Calculated properties

When an O atom (in C12H27HfO3; bonded to C and Hf; one of 3 alike) of reacted Hf(OtBu)4 (split into C12H27HfO3 (on O) and C4H9O (on Mo)) on Mo(110), with half a layer of O in threefold hollows (2×1) (coverage 0.55 per nm²) is calculated with RPBE ΔSCF on r2SCAN+rVV10 geometries (remark: not checked against measurements; other products may be lower), the core-level O 1s binding-energy shift (relative to O bonded to C and Hf in gaseous Hf(OtBu)4, after adding the adsorbate-free surface's work function) is -0.33 eV.
When vacancy-mediated migration of Co in orthorhombic titanium disilicide (Cmcm) (on Si's site, paired with a vacancy of Si, axes a < c < b) is calculated with PBEsol on r2SCAN geometries (remark: not checked against measurements), the vacancy–solute binding energy, positive for attraction is -0.18 eV.
When an In atom (bonded to 5 O; 3.77 Å from the defect) at an O vacancy holding two H (charge 0; as two H on metals; the missing O was bonded to 1 In, 1 Ga and 1 Zn; nearest metals Ga at 1.7 Å, Zn at 2.0 Å, In at 2.6 Å, Zn at 3.0 Å and In at 3.6 Å) in low-density amorphous InGaZnO4 (5.24 g/cm³) is calculated with LAK on r2SCAN geometries (remark: such values missed their lab check, which had only other elements; a learned potential made the glass; includes a lasting rearrangement of the glass), the ¹¹⁵In quadrupolar coupling constant C_Q is -348 MHz.
We ran r2SCAN + Landauer transport on Co at the Σ7 (321) symmetric tilt boundary with a [-111] tilt axis in fcc copper (substituting for Cu, 4.18 solute atoms per nm²) (remark: this method missed its lab check on pure metals' clean boundaries; the solute hardly binds there; the solute's site lies off the boundary plane; the functionals differ widely on the added resistance; what a magnetic solute adds depends strongly on the functional; may not be converged) and found that its solute-induced increase in specific grain boundary resistance is 0.096 fΩ m², its specific resistance (resistance × area) is 0.252 fΩ m², its mean probability of electron backscattering at the interface is 22.4 % and its conductance per area from the Landauer formula is 0.8874 ×10¹⁵ S/m².
We ran r2SCAN ΔSCF on r2SCAN+rVV10 geometries on a surface O atom (bonded to O and 5 La; 3.5 Å below the adsorbate-free surface's top heavy atom) beside reacted XeF2 (split into Xe (with no bond to the surface) and 2 × F (on La)) on hydroxylated hexagonal La2O3(0001) surface at a coverage of 10.0 OH nm⁻² (coverage 0.83 per nm²) (remark: its lab check passed, but had no case like this; one of several forms of this termination; the surface is metastable, as it has a lower form; other products may be lower; a little less sure, as it converged slowly) and found that its E_B(O 1s) (adsorbate-free surface E_vac = 0, calibrated to one experimental line) is 535.14 eV.
When As on the In site in zinc-blende indium phosphide (charge +1, spin 1/2, about Td symmetry, nucleus: P with 4 In at 2.56 to 2.57 Å, 4.23 Å from the atom with the most spin, mean of 12 alike) is calculated with DD-PBE0 on HSE06 geometries (remark: the isotropic part lacks core polarization), the A_iso(³¹P) is 19.3 MHz and the anisotropic part of the ³¹P hyperfine tensor, (A∥ − a_iso)/2 is 3.52 MHz.
When an O atom (bonded to 3 In; to 3 In and 1 Zn without the defect; 3.31 Å from the defect) at interstitial H (charge -1; as H on metal; nearest metals Zn at 1.6 Å, In at 2.1 Å, In at 2.6 Å, In at 3.0 Å and In at 3.4 Å) in amorphous In-Ga-Zn oxide (In:Ga:Zn = 2:1:2) is calculated with DFT-r2SCAN (remark: not checked against measurements; a learned potential made the glass; usually not the lowest form at this charge; without the cell's charged background, about 0.2 eV higher per unit of positive charge; with the core hole its sign may differ), the initial-state oxygen 1s core-electron binding energy minus its mean value in the film without defects is -0.28 eV and the initial-state O 1s core-level shift (CLS) from the same atom's binding energy in the pristine structure is -0.03 eV.
We ran CCSD(T)//ωB97X-D3(BJ) on gaseous BCl2(OtBu) (name: (tert-butoxy)dichloroborane) (remark: not checked against measurements) and found that its vertical IP is 11.07 eV and its first adiabatic ionization energy is 10.29 eV.
When an O atom (bonded to 4 Zn; 3.11 Å from the defect) at an O vacancy holding one H (charge +1; as H on metal; the missing O was bonded to 1 Ga and 2 Zn; nearest metals Zn at 1.7 Å, Zn at 1.9 Å, Ga at 2.4 Å, Zn at 2.8 Å and Zn at 2.8 Å) in amorphous gallium zinc oxide with an atomic Ga:Zn ratio of 1:5 is calculated with HSE06 on r2SCAN geometries (remark: such values missed their lab check; a learned potential made the glass; the sign means little, as η is near 1), the ¹⁷O C_Q is 2.28 MHz.
When a surface Ti atom (bonded to 5 O, and to O of the adsorbate; 0.7 Å below the adsorbate-free surface's top heavy atom) beside intact adsorbed CF3COOH on clean anatase TiO2(101) (coverage 0.86 per nm²) is calculated with r2SCAN on r2SCAN+rVV10 geometries, the ground-state partial charge on Ti from Bader analysis is 2.32 e and the final-state partial charge on Ti from Bader analysis, including the charge of the core hole is 2.12 e.
We ran HSE06 ΔSCF on r2SCAN+rVV10 geometries on a C atom (bonded to 2 H, C and S) of intact adsorbed BuSH on bare (100)-oriented germanium surface with asymmetric dimers in a primitive (2×2) pattern (coverage 0.78 per nm²) (remark: its lab check passed, but had no case like this; less sure, as electrons probably drifted into a level that the hole pulls down) and found that its E_B(C 1s) (adsorbate-free surface E_vac = 0, calibrated to one experimental line) is 290.41 eV.
We ran rev-vdW-DF2 on an ordered monolayer of the phosphonic acid C12H11O3P (R-PO(OH)2 → RPO3H* + ½ H2, R = biphenyl-4-yl) on uncoated RuAl(110) substrate (3.99 molecules per nm², 2 per cell) (remark: this kind of calculation missed its lab check; r2SCAN+rVV10's magnetism here may be an artefact) and found that its SAM thickness (uncoated surface's top atom to molecules' top atom, H atoms excluded) is 11.4 angstrom.
We ran HSE06-D3(BJ)//r2SCAN+rVV10 on the reaction O-BBr2* + H2O → O-BBr(OH)* + HBr (co-reactant's ligand exchange; following O-H* + BBr3 → O-BBr2* + HBr; the grafted B is bonded to one O of the surface) on α-cristobalite SiO2(101) surface with 4.9 single silanol groups/nm² (1.63 nm² cell) (remark: not checked against measurements) and found that its ΔE_ads of the pre-reaction complex (negative when bound) is -1.14 eV, its reaction energy with reactants and products at infinite separation is -0.52 eV, its energy of reaction ΔE_r at the most favourable site studied (reactants and products both separated) is -0.70 eV, its reaction energy from isolated reactants to adsorbed products (before desorption) is -0.95 eV and its energy change on desorption of the product molecule (adsorbed → gas) is 0.43 eV.
When hexagonal cadmium sulfide (P6_3mc) (wurtzite structure, in tension along [2-1-10], other stresses relaxed) is calculated with DFT-r2SCAN, the interatomic distance of the most elongated Cd-S neighbor pair at 0% strain in tension is 2.543 angstrom, the interatomic distance of the most elongated Cd-S neighbor pair at 1% strain in tension is 2.547 angstrom, the interatomic distance of the most elongated Cd-S neighbor pair at 2.5% strain in tension is 2.553 angstrom, the interatomic distance of the most elongated Cd-S neighbor pair at 5% strain in tension is 2.564 angstrom, the interatomic distance of the most elongated Cd-S neighbor pair at 7.5% strain in tension is 2.578 angstrom and the interatomic distance of the most elongated Cd-S neighbor pair at 10% strain in tension is 2.594 angstrom.
When RuOF4(a) → RuF4(a) + O(a) on the Ru(0001) surface with a preadsorbed oxygen density of 9.8 atoms/nm² (1.02 nm² cell) is calculated with harmonic transition-state theory on r2SCAN+rVV10//rev-vdW-DF2 (remark: the same calculation in rev-vdW-DF2 missed its lab check on clean surfaces' barriers; the layer rearranges into a higher form than its reference, and a lower one may exist; may be too fast, as any rise to the separated fragments isn't counted), the lg(k_fwd/s⁻¹) at 200 °C is 9.1, the lg(k_fwd/s⁻¹) at 300 °C is 9.7 and the lg(k_fwd/s⁻¹) at 400 °C is 10.2.
When the gas-phase abstraction MoH2(EtCp)2 + OH → MoH2(cyclo[C(CH2CH2)CHCHCHCH])(EtCp) + H2O is calculated with ωB97M-V//ωB97X-D3(BJ), the Eckart κ(T) for the highest transition state at T = 100 °C is 1.3, the Eckart κ(T) for the highest transition state at T = 200 °C is 1.2, the Eckart κ(T) for the highest transition state at T = 300 °C is 1.1 and the Eckart κ(T) for the highest transition state at T = 400 °C is 1.1.
We ran HSE06 ΔSCF on r2SCAN+rVV10 geometries on a C atom (bonded to H, 2 C and Ru; one of 7 alike) of intact adsorbed Ru(EtCp)2 on a-HfO2 (6.7 F/nm²) (coverage 0.84 per nm²) (remark: its lab check passed, but had no case like this; one small patch, and a learned potential made the glass; the surface is metastable, as it has a lower form) and found that its E_B(C 1s) (adsorbate-free surface E_vac = 0, calibrated to one experimental line) is 290.15 eV.
We ran DFT-HSE06 on an Al–N defect pair (Al_Hf–N_O) in ordered Hf0.5Zr0.5O2 (Pc) (polar orthorhombic phase, Hf and Zr in alternate (001) planes, charge +3, spin 1/2, on the O site with 2 Hf and 1 Zr at a mean 2.11 Å, about C1 symmetry, nucleus: Al with 4 O at 1.79 to 1.89 Å, 1 N at 1.94 Å, 1 Hf at 2.91 Å and 1 Zr at 2.93 Å, part of the defect, 1.94 Å from the atom with the most spin) (remark: the isotropic part lacks core polarization) and found that its isotropic hyperfine parameter a for ²⁷Al is 32.7 MHz and its ²⁷Al anisotropic hyperfine constant b (A∥ = a + 2b) is 5.18 MHz.
We ran r2SCAN+rVV10 on the reaction Hf(acnac)3* + F* → Hf vacancy + HfF(acnac)3(g) (acnac = 4-iminopent-2-en-2-olate) at a top Hf atom (originally bonded to 6 F) on (100)-oriented HfF4 surface (1.52 nm² cell) (remark: not checked against measurements; a state may be metastable) and found that its energy change on desorption of the etch product is 3.48 eV.
When a Mg–Si defect pair (Mg_Al–Si_Al) in theta-alumina (charge -1, spin 1/2, on the Al site with 4 O at a mean 1.77 Å and the Al site with 6 O at a mean 1.93 Å, about C1 symmetry, nucleus: O with 1 Si at 1.71 Å and 2 Al at 1.82 to 1.84 Å, 1.71 Å from the atom with the most spin) is calculated with DFT-HSE06 (remark: this charge is never the stable one), the ¹⁷O principal hyperfine coupling constant (smallest in magnitude) is -147 MHz, the ¹⁷O principal hyperfine coupling constant (middle by magnitude) is -148 MHz, the ¹⁷O A-tensor eigenvalue of largest magnitude is -192 MHz and the core-polarisation term of the isotropic ¹⁷O HFCC is 9.21 MHz.
We ran DFT-PBEsol on cubic cobalt (Fm-3m) (in tension along [111], other stresses relaxed) (remark: past the first instability in PBEsol) and found that its elastic strain energy per atom under a tensile strain of 12.5% is 154.8 meV per atom, its elastic strain energy per atom under a tensile strain of 15% is 209.9 meV per atom, its elastic strain energy per atom under a tensile strain of 17.5% is 269.0 meV per atom, its elastic strain energy per atom under a tensile strain of 20% is 330.5 meV per atom, its elastic strain energy per atom under a tensile strain of 22.5% is 393.3 meV per atom and its elastic strain energy per atom under a tensile strain of 25% is 456.6 meV per atom.
We ran r2SCAN+rVV10 on GaN(10-10) terminated by one OH per top Ga and one H per top N, after OH→Br substitution of 4.1 per nm² (0.99 nm² cell) and found that its broken back-bond count per simulation cell is 0.
When an O atom (bonded to 1 In, 1 Ga and 1 Zn; to 2 In and 1 Ga without the defect; 2.75 Å from the defect) at an O vacancy with two H 2.2 and 4.7 Å away (charge +2; as one H on metal and a hydroxyl; the missing O was bonded to 2 In, 1 Ga and 1 Zn; the metals nearest to the vacant site are Zn at 2.0 Å, Ga at 2.1 Å, In at 2.5 Å, In at 2.9 Å and Ga at 3.2 Å) in amorphous indium gallium zinc oxide with an atomic ratio of In:Ga:Zn = 1:2:1 is calculated with LAK on r2SCAN geometries (remark: such values missed their lab check; a learned potential made the glass), the ¹⁷O C_Q is 3.33 MHz.
When HfO2/GaN(0001) interface with a nearby nitrogen vacancy (1.5 Å into the GaN from interface 1, the Ga face, (0001), of GaN against HfO2) is calculated with DFT-HSE06 (remark: one site in one model; a metastable level; this method missed its lab check), the 0/-1 trap level above the GaN valence band edge is 2.64 eV.
When a single W adatom on Ta(110) with Ni in a quarter of its top layer is calculated with DFT-PBEsol (remark: not checked against measurements; the adatom is metastable, as it's lower once it enters or rearranges the surface; it may sink or react before it hops; the added element's arrangement is assumed), the surface migration energy by the hopping mechanism, easiest direction is 1.846 eV and the exchange diffusion barrier with a surface atom is 0.105 eV.
We ran r2SCAN + Landauer transport on L1₂ Al3Sc Σ11 (113)[1-10] symmetric tilt grain boundary with Ta replacing Al (0.9 solute atoms per nm²) (remark: this method missed its lab check on pure metals' clean boundaries; may not be converged) and found that its solute-induced increase in specific grain boundary resistance is -0.15 fΩ m², its specific resistance (resistance × area) is 1.59 fΩ m², its mean probability of electron backscattering at the interface is 47.6 % and its conductance per area from the Landauer formula is 0.2997 ×10¹⁵ S/m².
We ran DFT-r2SCAN on an O atom (bonded to 1 Ga and 3 Zn; 3.51 Å from the defect) at interstitial H (charge -1; as H on metal; nearest metals Zn at 1.8 Å, Ga at 1.8 Å, Zn at 2.2 Å, Zn at 2.5 Å and Zn at 2.7 Å) in amorphous In-Ga-Zn oxide (In:Ga:Zn = 1:1:4) (remark: such values missed their lab check; a learned potential made the glass; usually not the lowest form at this charge) and found that its ¹⁷O C_Q is 2.55 MHz and its quadrupole asymmetry parameter η is 0.85.
When Br hopping between interstitial positions in orthorhombic iridium monosilicide (Pnma) (at rest Br takes a site of Si and pushes that atom out, in the fastest direction, along [010], under 1 bar of Br2, as if the solution stayed dilute and no compound formed) is calculated with r2SCAN + harmonic transition-state theory (remark: not checked against measurements; the lowest interstitial has a host atom off its site, which may take a high barrier to reach; the small cell strains the interstitial, raising its energy; the small cell strains the saddle, raising its energy), the log10 P (permeability in atoms/m/s, T = 100 °C) is -82.4, the log10 P (permeability in atoms/m/s, T = 400 °C) is -38.0 and the log10 P (permeability in atoms/m/s, T = 800 °C) is -17.3.
When one Xe atom in a-SiBCN containing 8 at.% H (Si28B24N54C8H10 cell) (at one cell's bottleneck, centred 1.73 Å from the nearest atom of the undisturbed glass, closest contact Xe to H 2.35 Å, at the transition state) is calculated with r2SCAN+rVV10 (remark: the glass is a bond-switching model; bonds of the glass change; what the saddle joins is unconfirmed; a structure isn't fully relaxed; the barrier is only a lower bound for its path; one of the path's saddles is unconfirmed, so the barrier may be too low), the Bader atomic charge Q(Xe) is 0.06 e, the largest single-atom displacement of the glass network is 1.78 angstrom, the distortion energy of the glass matrix is 4.94 eV and the deformation energy E_def remaining after guest removal is 2.85 eV.
When C on O's site with added H near the interface of amorphous SiO2 on amorphous InGaZnO4 (model 2) (6.6 Å into the amorphous InGaZnO4 from interface 1) is calculated with DFT-HSE06 (remark: one site in one model; a metastable level; the glass itself may hold the carrier; the passivant doesn't stay bonded at the defect; the defect moves or rebonds away from this site; a nearby site is lower; a lower state of another sort isn't counted; includes a wider rearrangement of the stack; an unsure charge correction; its depth differs with its charge; this method missed its lab check), the thermodynamic transition level ε(+5/+4) relative to the valence band maximum of amorphous InGaZnO4 is 1.69 eV.
When a molybdenum vacancy close to the a-HfO2/ML-MoS2 interface (3.1 Å into the monolayer MoS2 from interface 2, at a site bonded to 6 S, Fermi level at the VBM of monolayer MoS2, against bcc Mo) is calculated with HISS (remark: one site in one model; not converged with the cell's size; a broken-symmetry spin state; a hybrid's energy for a metal is a doubtful reference; not checked against measurements), the defect formation energy E_f for q = +4 is 4.81 eV, the defect formation energy E_f for q = +3 is 5.11 eV and the defect formation energy E_f for q = +2 is 5.80 eV.
We ran harmonic transition-state theory on rev-vdW-DF2 on the reaction MoH2Cp2* → MoH2(cyclo[CCHCHCHCH])(Cp)* + H* on Si-terminated tetragonal MoSi2(112) precovered with 3.0 (Cp) per nm² (1.65 nm² cell) (remark: this method missed its lab check on clean surfaces' barriers; the search may have missed a lower arrangement of the layer; may be too fast, as any rise to the separated fragments isn't counted) and found that its lg(k_fwd/s⁻¹) at 200 °C is -0.1, its lg(k_fwd/s⁻¹) at 300 °C is 2.1, its lg(k_fwd/s⁻¹) at 400 °C is 3.6 and its log10 of the reactive uptake coefficient at 300 °C, excluding site blocking by the layer is -8.7.